orthorhombic GaAl$_4$PAs$_4$ [Imm2], at p = 1.5 GPa by HSE06 hybrid DFT => calculated VBM–CBM gap 2.1 eV
monoclinic BaSrBi$_2$B$_2$S$_8$ [Cm] by DFT-LDA => volume 22 Å³ per atom